{"formula": "ZnAg₂La₃", "sg": "P4/mmm", "xc": "PET-OMAD-S (machine-learned potential)", "remark": "doubtful: it relaxed to a cell whose proportions differ from the given one's by over 8%", "polycrystalline shear modulus in the Voigt-Reuss-Hill approximation [GPa]": 11.91, "Young's modulus E in the Hill approximation [GPa]": 33.16, "elastic stiffness c11 [GPa]": 64.34, "elastic stiffness c12 [GPa]": 56.49, "elastic stiffness c13 [GPa]": 47.11, "elastic stiffness c33 [GPa]": 49.44}
{"formula": "PdSc₂Mg₂", "sg": "I4/mmm", "xc": "SevenNet-l3i5 (machine-learned potential)", "polycrystalline shear modulus in the Voigt-Reuss-Hill approximation [GPa]": 13.69, "Young's modulus E in the Hill approximation [GPa]": 37.59, "elastic stiffness c11 [GPa]": 76.26, "elastic stiffness c12 [GPa]": 36.06, "elastic stiffness c13 [GPa]": 43.35, "elastic stiffness c33 [GPa]": 52.96}
{"formula": "Co2CuAl4", "sg": "I4/mmm", "xc": "MACE-MPA-0 (machine-learned potential)", "polycrystalline shear modulus in the Voigt-Reuss-Hill approximation [GPa]": 39.00, "Young's modulus E in the Hill approximation [GPa]": 105.6, "elastic stiffness c11 [GPa]": 174.5, "elastic stiffness c12 [GPa]": 85.46, "elastic stiffness c13 [GPa]": 109.6, "elastic stiffness c33 [GPa]": 132.6}
{"formula": "Hg₂ZnMgSeTe₃", "sg": "Pmm2", "xc": "GAM", "polycrystalline shear modulus in the Voigt-Reuss-Hill approximation [GPa]": 14.22, "Young's modulus E in the Hill approximation [GPa]": 37.01, "highest zone-center phonon frequency of the computed cell [1/cm]": 229.8, "mixing enthalpy with respect to Pmm2 MgZn₃SeTe₃ and Pmm2 MgHg₃SeTe₃ [meV atom⁻¹]": 7.391, "Poisson's ratio νH in the Hill approximation": 0.302, "polycrystalline P-wave velocity [km/s]": 2.951}